Calculated properties

At the CAM-B3LYP level, sulfur dioxide (P2₁) (under 1.5 GPa) shows a computed minimum vertical band gap of 7.975 eV.
According to HSE06, Sr₆N₂BiSb (Fm3̄m) has a computed minimum vertical band gap of 0.958 eV.
According to HSE06, Ag3Cd2BiO6 (C2/m) (remark: doubtful) has a computed minimum vertical band gap of 0.885 eV.
According to GLLB-SC, Sr₄PBiS (I4mm) has a computed minimum vertical band gap of 1.753 eV.
At the DD-RSH-CAM level, K2NiF4-type calcium orthogermanate (+1.5% equibiaxial strain in (100)) shows a computed minimum vertical band gap of 6.839 eV and a median of the energy distribution of optical transitions of 12.72 eV.
According to HSE06, argyrodite Li₆PO₅Br (+1.5% equibiaxial strain in (001)) has a computed minimum vertical band gap of 6.972 eV, a total energy per atom referenced to zero strain of 1.536 meV/atom and a ⟨σ∥⟩ (tension positive) of 1.746 GPa.
At the LDA level, Cu₂CdSiSe₂Te₂ (Fmm2) (under biaxial strain of -2.25% in the (100) plane, other dimensions fixed) shows a computed minimum vertical band gap of 0.202 eV.
According to HSEsol, B₄NP₂As (Pmm2) has a computed minimum vertical band gap of 0.282 eV.